Computed values

When a neutral niobium monovacancy in NbZr2 (space group P4/nmm, no. 129) (24-atom cell, Nb-rich) is calculated with PET-OMAD-S (machine-learned potential), the formation energy is 1.9 eV.
When neutral interstitial nitrogen in Cu4Ag5 (space group P-3m1, no. 164) (36-atom cell, Cu-rich) is calculated with DFT-LDA (remark: doubtful: it includes the strain energy of another functional's geometry), the formation energy is 0.2 eV.